DFT results

- Rh$_2$ZnAl (P4/mmm, #123): DFT (r2SCAN) bulk modulus 207 GPa